Calculated properties

At the GFN1-xTB (tight binding) level, GeBi2Se4 (space group R-3m) (at 1.5 GPa) (remark: without LO-TO splitting) shows a top zone-centre optical mode of 214 cm^-1.

According to SevenNet-0 (machine-learned potential), NiTiSi (space group C2/m, #12) (remark: without LO-TO splitting) has a top zone-centre optical mode of 395 cm^-1.

According to r2SCAN, LaCu2Au (space group P4/mmm) (on the lattice of LaPd2Au) (remark: without LO-TO splitting) has a top zone-centre optical mode of 158 cm^-1.

According to PBEsol, Al2MoTa3C2 (space group P3m1, #156) (remark: without LO-TO splitting) has a top zone-centre optical mode of 682 cm^-1.